Calculated properties

Crystal & Symmetry & Functional & Remark & Result & experiment \\
\hline
Ca2Ni4As3P & P-4m2 & r²SCAN & - & plasma energy 3.80 eV; vF,rms 3.71 ×10⁵ m/s; product of electrical resistivity ρ and carrier mean free path λ 14.7 ×10⁻¹⁶ Ω m²; smallest intraband plasma frequency 3.14 eV; max. plasma freq. 4.09 eV; product of resistivity and electron mean free path along the most favourable axis 12.8 ×10⁻¹⁶ Ω m² & - \\
C20H18N4O12S2 & P-1, no. 2 & r2SCAN+rVV10 shifted to the HSE06 gap & - & long-wavelength refractive index 1.79; ion-clamped dielectric constant 3.19; index of refraction n for 589 nm light 1.84; long-wavelength birefringence 0.249; double refraction for 589 nm light 0.287; Abbe value 17 & - \\
Co2NiRh & I-4m2, no. 119 & r²SCAN & - & elastic constant C11 286 GPa; elastic constant C12 189 GPa; elastic constant C13 183 GPa; elastic constant C33 300 GPa; elastic constant C44 146 GPa; elastic constant C66 125 GPa & - \\
Rb2CaMnI6 & R-3 & HSE & - & maximum magnitude of the atomic-sphere moment μ(Mn) 4.63 μB & - \\
V3Cr & Immm, no. 71 & r²SCAN & elastically unstable & elastic constant C44 101 GPa; elastic constant C55 37.6 GPa; elastic constant C66 -6.1 GPa & - \\
FrOsCl6 & C2/c, no. 15 & r2SCAN+rVV10 shifted to the HSE06 gap & - & RI at 589 nm (26° from the c axis) 2.29; refractive index at 589 nm in a direction 20° from the a axis 2.36; index of refraction at 14° to the b-axis for a wavelength of 589 nm 2.44 & - \\
CsIrPbH6 & P3m1, no. 156 & r²SCAN & - & in-plane (ab) hole effective mass 5.0 m_e; c-axis hole mass mh,c 3.0 m_e & - \\
Sr2ErMoO6 & P21/c & r2SCAN+U & - & elastic constant C44 68.5 GPa; elastic constant C55 73.1 GPa; elastic constant C66 94.7 GPa; elastic constant C15 -0.6 GPa; elastic constant C25 -0.5 GPa; elastic constant C35 7.5 GPa & - \\
ZrV8W3 & P3m1 & r²SCAN & - & average interband ε₂ between 800 and 2500 nm 47 & - \\
Ca2Ag4Ga3Sn & P-4m2, no. 115 & r²SCAN & - & nearest-neighbour bond length d(Ag–Ga) 2.51 Å; nearest-neighbour bond length d(Ag–Sn) 2.75 Å; nearest-neighbour bond length d(Ca–Ag) 3.35 Å & - \\
famatinite Cu3SbS4 & - & HSE & - & computed Eg^dir 0.42 eV; computed band-gap energy (incl. SOC) 0.41 eV; computed spin-orbit-corrected direct band-gap energy 0.41 eV & band gap 0.74 eV (famatinite, 298 K) \\
AgInSe2 & P3m1, no. 156 & r2SCAN+rVV10 & - & average volume of silver atoms by Bader partitioning 23.3 Å3; average volume of indium atoms by Bader partitioning 22.5 Å3; average volume of selenium atoms by Bader partitioning 32.8 Å3 & - \\
Li4CdO3 & R-3m, no. 166 & r²SCAN & - & atomic volume 9.3 Å³/atom & - \\
Sc2PdSi3 & P6/mmm, no. 191 & r²SCAN & - & reflectance at 450 nm 45 %; reflectance at 550 nm 52 %; reflectance at 633 nm 53 %; reflectance at 650 nm 53 % & - \\
Fe3PdP8 & P2/m, no. 10 & HSE & - & computed band gap Eg 0.00 eV & - \\
VMoFe2 & P4/mmm, no. 123 & r2SCAN+SOC & - & magnetocrystalline anisotropy energy per unit volume 0.34 MJ/m³; magnetic anisotropy energy (MAE) 0.037 meV per magnetic atom; anisotropy field Ba 1.2 T; magnetic hardness parameter κ 0.90; theoretical (BH)_max 106 kJ/m³; spin contribution to the magnetization 0.73 T & - \\